First-principles data

- amorphous InGaZnO4 of low density (5.24 g/cm³), Zn atom (bonded to 4 O; 3.70 Å from the defect) at an O vacancy holding one H (charge -1; as H on metal; the missing O was bonded to 1 Ga and 2 Zn; nearest metals Zn at 1.6 Å, Ga at 1.7 Å, Zn at 2.1 Å, Zn at 2.8 Å and Zn at 3.7 Å): DFT-r2SCAN (remark: not checked against measurements; a learned potential made the glass; it may ionize in a larger cell; metals trap two of the electrons, and in HSE06 such forms are almost never as stable as charge +1; without the cell's charged background, about 0.2 eV higher per unit of positive charge; with the core hole its sign may differ) initial-state zinc 1s core-electron binding energy minus its mean value in the film without defects 0.17 eV, initial-state contribution to the Zn 1s binding energy shift, referenced to the same atom with no defect present 0.04 eV